We ran r2SCAN+U on the (10-1) surface of RbVF$_{4}$·2H$_{2}$O (space group C2/c) (top layer H, then FHO) and found that its sphere-integrated magnetisation of the outermost vanadium atoms is 1.49 μB.

When the (011) surface of C$_{2}$H$_{12}$F$_{6}$N$_{2}$O$_{6}$P$_{2}$U$_{2}$ (space group P-1) (top layer HF, then H and O) is calculated with r2SCAN+rVV10, the sphere-integrated magnetisation of the outermost uranium atoms is 1.59 μB.

We ran DFT (r2SCAN) on the (001) surface of defect chalcopyrite cobalt thiogallate (top layer a half-occupied layer of Ga, then 2 S) and found that its sphere-integrated magnetisation of the outermost cobalt atoms is 2.19 μB.

When the (010) surface of NiCu (space group Pmmn) (top layer NiCu, then NiCu) is calculated with DFT (r2SCAN), the sphere-integrated magnetisation of the outermost nickel atoms is 0.84 μB.

When the (10-14) surface of MgTi$_{2}$(PO$_{4}$)$_{3}$ (space group R-3c) (top layer O, then TiO) is calculated with DFT (r2SCAN), the sphere-integrated magnetisation of the outermost titanium atoms is 0.63 μB.

When the (010) surface of trimanganese silicide (space group Pmmn) (top layer a half-occupied layer of Mn, then MnSi) is calculated with DFT (r2SCAN), the sphere-integrated magnetisation of the outermost manganese atoms is 3.93 μB.

We ran r2SCAN+U on the (010) surface of ZnMnSi$_{2}$O$_{6}$ (space group C2/c) (top layer Zn (out of ZnO$_{2}$), then 2 O (out of ZnO$_{2}$) and Mn) and found that its sphere-integrated magnetisation of the outermost manganese atoms is 4.00 μB.

When the (111) surface of Nb2Co7 (space group Fmmm) (ending in half a plane of Co over Nb) is calculated with DFT (r2SCAN), the sphere-integrated magnetisation of the outermost cobalt atoms is 1.99 μB.

When the (100) surface of GdCuAs$_{2}$ (space group P4/nmm) (top layer GdCuAs$_{2}$, then GdCuAs$_{2}$) is calculated with DFT (r2SCAN), the sphere-integrated magnetisation of the outermost gadolinium atoms is 7.05 μB.

We ran r2SCAN+U on the (101) surface of Th2S3-type dititanium trioxide (top layer O, then O and Ti) and found that its sphere-integrated magnetisation of the outermost titanium atoms is 0.66 μB.

When the (001) surface of LuRu$_{3}$O$_{9}$ (space group P2$_{1}$/m) (top layer a half-occupied layer of Ru, then O) is calculated with DFT (r2SCAN), the sphere-integrated magnetisation of the outermost ruthenium atoms is 0.19 μB.

When the (001) surface of Ti3P (space group P42/n) (ending in Ti over Ti and TiP) is calculated with DFT (r2SCAN), the sphere-integrated magnetisation of the outermost titanium atoms is 0.98 μB.